Computed values

the gas-phase dissociative electron attachment e⁻ + AlMe3(OH2) → AlMe2(OH2)⁻ (as loosely held pieces) + CH3; B2GP-PLYP-D3(BJ)//ωB97X-D3(BJ) (remark: not checked against measurements); 0 K thermochemical limit for the reaction: 2.85 eV